Calculated properties

When tetragonal Li2InAlSe4 in #82 is calculated with DFT (PBEsol), the direction-averaged hole mass mh (harmonic mean) is 0.579 m_e, the Voigt–Reuss–Hill shear modulus is 15.04 GPa, the Young's modulus E in the Hill approximation is 39.62 GPa, the elastic stiffness constant C11 is 48.22 GPa and the elastic stiffness constant C12 is 25.86 GPa.

When trigonal GaAl5N5P in #156 (+3% (0001) biaxial strain) is calculated with vdW-DF-cx, the calculated VBM–CBM gap is 0.00 eV.

We ran DFT (PBEsol) on hexagonal TiNbSiC in #187 and found that its elastic stiffness constant C33 is 315.2 GPa, its elastic stiffness constant C44 is 163.3 GPa, its polycrystalline Poisson's ratio ν (Hill average) is 0.310, its vL (polycrystal) is 7.394 km s⁻¹, its S-wave velocity of the polycrystalline material is 3.876 km s⁻¹ and its Debye characteristic temperature from elastic data is 547.9 K.

When tetragonal Rh2Au3 in #139 is calculated with PET-OMat-S (machine-learned potential), the atomic volume is 16.3 Å3/atom.

When orthorhombic Ba2Zn4AlGaGe2 in #38 is calculated with DFT (PBEsol), the E_form is -0.37 eV/atom.

When trigonal NiCu3In2 in #164 (+2.4% (10-10) biaxial strain) is calculated with DFT (r2SCAN), the lowest Γ-point phonon frequency excluding acoustic modes (imaginary reported as negative) is 72.76 cm^-1.

When trigonal SrMg2F6 in #162 is calculated with DFT-LDA, the bulk modulus B is 80 GPa.

We ran hybrid DFT (HSE06) on Ba2CuAu in P63/mmc (-1.5% uniaxial strain along [1-100]) and found that its atomic volume is 38.9 Å3/atom.

We ran DFT (r2SCAN) on R-Nb2O5 in C2/m (+2% uniaxial strain along [010], other dimensions held) and found that its static dielectric constant κ is 28.0. Experimentally, unstrained Nb2O5 (amorphous) has a static permittivity of 41.4 (ac value).

We ran PET-OMAD-S (machine-learned potential) on CsRbH4N2 in Pm and found that its bulk modulus B is 12 GPa.

We ran hybrid DFT (HSE06) on Y4InAl2N7 in R3m (on the lattice of Sc4InAl2N7) and found that its calculated VBM–CBM gap is 1.45 eV.

We ran GFN1-xTB (tight binding) on tetragonal B2NP in #122 (-1% [100] uniaxial strain) and found that its strain-induced change in total energy is 1.084 meV/atom and its uniaxial stress σ (positive in tension) is -3.997 GPa.